DFT results

1. non-crystalline Se0.49As0.38Ge0.13: r2SCAN+rVV10 (remark: a learned potential made the glass; its conductivities tend to be high) Cahill minimum lattice thermal conductivity at room temperature 0.28 W/mK, Cahill-Pohl minimum thermal conductivity at high temperature 0.28 W/mK, longitudinal sound speed cL 2.32 km/s, transverse speed of sound 1.22 km/s
2. non-crystalline In0.59Hf0.24Si0.17O1.7: r2SCAN+rVV10 (remark: a learned potential made the glass) Cahill minimum lattice thermal conductivity at room temperature 0.86 W/mK, Cahill-Pohl minimum thermal conductivity at high temperature 0.95 W/mK, longitudinal sound speed cL 4.71 km/s, transverse speed of sound 2.37 km/s
3. non-crystalline Si0.8Ca0.2Ox: r2SCAN+rVV10 (remark: a learned potential made the glass) Cahill minimum lattice thermal conductivity at room temperature 0.98 W/mK, Cahill-Pohl minimum thermal conductivity at high temperature 1.1 W/mK, longitudinal sound speed cL 5.40 km/s, transverse speed of sound 3.21 km/s
4. non-crystalline SnGaInOx (Sn:Ga:In = 65:29:6): r2SCAN+rVV10 (remark: a learned potential made the glass) Cahill minimum lattice thermal conductivity at room temperature 1.0 W/mK, Cahill-Pohl minimum thermal conductivity at high temperature 1.2 W/mK, longitudinal sound speed cL 5.54 km/s, transverse speed of sound 2.86 km/s
5. non-crystalline La0.58Nb0.42O1.92: r2SCAN+rVV10 (remark: a learned potential made the glass) Cahill minimum lattice thermal conductivity at room temperature 0.74 W/mK, Cahill-Pohl minimum thermal conductivity at high temperature 0.80 W/mK, longitudinal sound speed cL 4.41 km/s, transverse speed of sound 2.19 km/s
6. a-Zn<sub>23.2</sub>Ga<sub>16.7</sub>Hf<sub>3.9</sub>O<sub>56.1</sub>: r2SCAN+rVV10 (remark: a learned potential made the glass) Cahill minimum lattice thermal conductivity at room temperature 0.95 W/mK, Cahill-Pohl minimum thermal conductivity at high temperature 1.1 W/mK, longitudinal sound speed cL 5.04 km/s, transverse speed of sound 2.54 km/s
7. non-crystalline hafnium zirconium oxynitride (Hf0.62Zr0.38O0.858N0.761): r2SCAN+rVV10 (remark: a learned potential made the glass) Cahill minimum lattice thermal conductivity at room temperature 0.95 W/mK, Cahill-Pohl minimum thermal conductivity at high temperature 1.1 W/mK, longitudinal sound speed cL 5.20 km/s, transverse speed of sound 2.70 km/s
8. non-crystalline Te0.42Se0.29Ge0.16S0.13: r2SCAN+rVV10 (remark: a learned potential made the glass; its conductivities tend to be high) Cahill minimum lattice thermal conductivity at room temperature 0.25 W/mK, Cahill-Pohl minimum thermal conductivity at high temperature 0.25 W/mK, longitudinal sound speed cL 2.22 km/s, transverse speed of sound 1.22 km/s
9. amorphous Si79Ca21 oxide: r2SCAN+rVV10 (remark: a learned potential made the glass) Cahill minimum lattice thermal conductivity at room temperature 1.0 W/mK, Cahill-Pohl minimum thermal conductivity at high temperature 1.1 W/mK, longitudinal sound speed cL 5.60 km/s, transverse speed of sound 3.29 km/s
10. non-crystalline Ti0.42Ta0.4Si0.11Ba0.07O2.13: r2SCAN+rVV10 (remark: a learned potential made the glass) Cahill minimum lattice thermal conductivity at room temperature 0.90 W/mK, Cahill-Pohl minimum thermal conductivity at high temperature 1.0 W/mK, longitudinal sound speed cL 4.73 km/s, transverse speed of sound 2.64 km/s
11. non-crystalline Sn0.72Si0.28Ox: r2SCAN+rVV10 (remark: a learned potential made the glass) Cahill minimum lattice thermal conductivity at room temperature 0.90 W/mK, Cahill-Pohl minimum thermal conductivity at high temperature 1.0 W/mK, longitudinal sound speed cL 4.88 km/s, transverse speed of sound 2.65 km/s
12. non-crystalline Te0.79Ge0.21: r2SCAN+rVV10 (remark: a learned potential made the glass; its conductivities tend to be high) Cahill minimum lattice thermal conductivity at room temperature 0.23 W/mK, Cahill-Pohl minimum thermal conductivity at high temperature 0.24 W/mK, longitudinal sound speed cL 2.20 km/s, transverse speed of sound 1.19 km/s